Calculated properties

1. monoclinic ZrSnTaSe4Te2 in Cm, monoclinic: BEEF-vdW (remark: doubtful: the cell and its end members may not have kept one structure) energy of mixing ΔE_mix (reference states: Sn2TaSe4Te2 and Zr2TaSe4Te2, both in space group C2/m) -9.365 meV atom⁻¹